Simulation summary

DFT-LDA gives a neutral Cs-on-K antisite in Cs3KS2 [P-4m2] (24-atom cell, from the pure elements) (remark: doubtful: it includes the strain energy of another functional's geometry) a defect formation energy of -0.3 eV.